First-principles data

With HSE06, we obtain for Zr2O (space group P4_2/mnm) a near-Fermi-level density of states (DOS, window half-width ≈ 0.2 eV) of 0.355 states/eV per atom.